Relaxed structures from a DFT study of a free-standing 1.74 nm diameter [110] nanowire of CoAl (Pm-3m); 84 atoms per repeat

They can include metastable forms, forms that only their symmetry keeps from distorting, and reference structures, such as a clean host or a free molecule. Many lattices were held, and may come from another functional.

A wire (42 Al and 42 Co atoms), relaxed in PBEsol:
84
Lattice="3.9926 0 0 0 28.1 0 0 -14.05 24.3353" pbc="T F F"
Al 0 3.938 4.545
Al 1.996 5.981 4.486
Al 0 8.069 4.486
Al 1.996 10.112 4.546
Co 1.996 4.016 5.797
Co 0 6.046 5.771
Co 1.996 8.004 5.771
Co 0 10.034 5.797
Co 0 2.103 5.991
Co 1.996 11.947 5.991
Al 1.996 2.009 7.228
Al 1.996 6.016 7.233
Al 0 8.034 7.233
Al 0 12.041 7.228
Al 0 4.049 7.275
Al 1.996 10.001 7.275
Al 0 0.08 7.446
Al 1.996 13.97 7.446
Co 0 6.049 8.647
Co 1.996 8.001 8.647
Co 0 2.096 8.71
Co 1.996 4.061 8.662
Co 0 9.989 8.662
Co 1.996 11.954 8.71
Co 1.996 0.166 8.785
Co 0 13.884 8.785
Al 0 -0.087 10.143
Al 1.996 2.085 10.089
Al 0 4.059 10.074
Al 1.996 6.034 10.056
Al 0 8.016 10.056
Al 1.996 9.991 10.074
Al 0 11.965 10.089
Al 1.996 14.137 10.144
Co 1.996 0.153 11.485
Co 0 2.078 11.466
Co 1.996 4.078 11.471
Co 0 6.042 11.467
Co 1.996 8.008 11.467
Co 0 9.972 11.472
Co 1.996 11.972 11.466
Co 0 13.897 11.485
Al 0 -0.063 12.864
Al 1.996 2.068 12.855
Al 0 4.045 12.865
Al 1.996 6.04 12.871
Al 0 8.01 12.871
Al 1.996 10.005 12.865
Al 0 11.982 12.855
Al 1.996 14.113 12.864
Co 1.996 0.162 14.241
Co 0 2.071 14.231
Co 1.996 11.978 14.231
Co 0 13.887 14.241
Co 1.996 4.069 14.258
Co 0 6.03 14.269
Co 1.996 8.02 14.269
Co 0 9.981 14.258
Al 0 -0.03 15.646
Al 1.996 2.102 15.639
Al 0 11.948 15.639
Al 1.996 14.08 15.646
Al 0 4.014 15.682
Al 1.996 6.034 15.672
Al 0 8.016 15.672
Al 1.996 10.036 15.682
Co 1.996 0.269 16.961
Co 0 6.013 17.037
Co 1.996 8.037 17.037
Co 0 13.781 16.961
Co 0 2.01 17.066
Co 1.996 4.067 17.067
Co 0 9.983 17.067
Co 1.996 12.041 17.067
Al 1.996 2.084 18.5
Al 0 3.957 18.497
Al 1.996 6.102 18.465
Al 0 7.948 18.465
Al 1.996 10.093 18.497
Al 0 11.966 18.5
Co 1.996 4.238 19.758
Co 0 5.942 19.767
Co 1.996 8.109 19.767
Co 0 9.812 19.758

A wire (42 Al and 42 Co atoms, net moment 6.1 μB), relaxed in PBEsol:
84
Lattice="3.9926 0 0 0 28.1 0 0 -14.05 24.3353" pbc="T F F"
Al 0 3.942 4.544
Al 1.996 5.985 4.48
Al 0 8.066 4.479
Al 1.996 10.108 4.542
Co 1.996 4.016 5.797
Co 0 6.045 5.769
Co 1.996 8.007 5.77
Co 0 10.035 5.798
Co 0 2.095 5.977
Co 1.996 11.954 5.977
Al 1.996 2.005 7.232
Al 1.996 6.016 7.23
Al 0 8.034 7.23
Al 0 12.045 7.233
Al 0 4.046 7.273
Al 1.996 10.004 7.274
Al 0 0.066 7.447
Al 1.996 13.985 7.447
Co 0 6.047 8.642
Co 1.996 8.004 8.644
Co 0 2.087 8.705
Co 1.996 4.055 8.656
Co 0 9.995 8.657
Co 1.996 11.963 8.706
Co 1.996 0.155 8.778
Co 0 13.895 8.778
Al 1.996 6.032 10.047
Al 0 8.018 10.048
Al 0 -0.092 10.146
Al 1.996 2.076 10.084
Al 0 4.053 10.066
Al 1.996 9.997 10.068
Al 0 11.975 10.086
Al 1.996 14.141 10.147
Co 1.996 0.148 11.489
Co 0 2.07 11.463
Co 1.996 4.072 11.459
Co 0 6.04 11.454
Co 1.996 8.01 11.455
Co 0 9.978 11.46
Co 1.996 11.979 11.464
Co 0 13.902 11.491
Al 0 -0.077 12.869
Al 1.996 2.068 12.851
Al 0 4.044 12.855
Al 1.996 6.04 12.858
Al 0 8.009 12.858
Al 1.996 10.006 12.856
Al 0 11.982 12.852
Al 1.996 14.127 12.871
Co 1.996 0.159 14.244
Co 0 2.074 14.227
Co 1.996 4.076 14.242
Co 0 9.974 14.241
Co 1.996 11.976 14.228
Co 0 13.891 14.246
Co 0 6.03 14.255
Co 1.996 8.019 14.256
Al 0 -0.037 15.626
Al 1.996 2.115 15.621
Al 0 11.934 15.623
Al 1.996 14.088 15.626
Al 0 4.017 15.675
Al 1.996 6.035 15.665
Al 0 8.014 15.665
Al 1.996 10.032 15.675
Co 0 13.793 16.947
Co 1.996 0.27 16.957
Co 0 6.013 17.039
Co 1.996 8.036 17.041
Co 0 1.996 17.068
Co 1.996 4.072 17.061
Co 0 9.977 17.061
Co 1.996 12.049 17.064
Al 1.996 2.105 18.511
Al 0 3.953 18.492
Al 1.996 6.117 18.477
Al 0 7.93 18.475
Al 1.996 10.099 18.492
Al 0 11.949 18.495
Co 1.996 4.296 19.846
Co 0 5.852 19.864
Co 1.996 8.199 19.866
Co 0 9.746 19.85
